DFT results

Formula; Symmetry; Functional; Result; experiment
ZrOS; Pnma; HSE06 with independent particles; "Vd (HSE06 bands) 14.5; independent-particle optical dielectric constant from the HSE06 band structure 7.11; HSE06 absorption coefficient at 193 nm 137.75 per μm"; -
gamma-MnSe; -; HSE06 with independent particles; "Vd (HSE06 bands) 14.4; independent-particle optical dielectric constant from the HSE06 band structure 5.09; HSE06 absorption coefficient at 248 nm 67.04 per μm"; MnSe (α, Fm-3m): electronic permittivity 8 (between 0.1 and 1.0 eV, infrared reflectivity dispersion analysis)